Computed values

At the rev-vdW-DF2 level, the band of the Si-O stretch of OH bonded to Si (mixed with the bend of OH bonded to Si; motion of the slab's own bonds; the higher in wavenumber of 2 such; one mode per cell) at the reacting site before the step O-H* + O-Hf(NEtMe)3* → (O)2Hf(NEtMe)2* + HNEtMe (earlier: Hf(NEtMe)4 binds at O-H and loses NEtMe as HNEtMe) on SiO2 (amorphous, surface OH: 4.1 nm⁻²) (in-plane cell area of 1.5 nm²) (remark: not checked against measurements; one small patch, and a learned potential made the glass) shows an IR intensity per cell with the field normal to the surface of 0.2 km/mol.